DFT results

Crystal & Symmetry & Method & Atomic volume [Å3/atom] \\
\hline
GaAlNa$_2$S$_3$Te & P1, No. 1 & PBEsol & 24.7 \\